Simulation summary

4H-silicon carbide, La_C, polytype 4H, h site of the C sublattice, charge q = -1, relaxed geometry with off-site La; hybrid DFT (HSE06) (remark: from a small supercell, whose images affect the defect strongly); distance from La to Si (the nearest Si among the neighbors of La and of its starting site) 2.61 Å; stretching force constant between La and Si (the nearest Si among the neighbors of La and of its starting site) 9.5 eV/Å²; distance from La to C (the 2 nearest C among the neighbors of La and of its starting site) 2.62 Å; stretching force constant between La and C (the 2 nearest C among the neighbors of La and of its starting site) 2.2 eV/Å²; distance from La to Si (the 2nd to 3rd nearest Si among the neighbors of La and of its starting site) 2.68 Å; stretching force constant between La and Si (the 2nd to 3rd nearest Si among the neighbors of La and of its starting site) 8.3 eV/Å²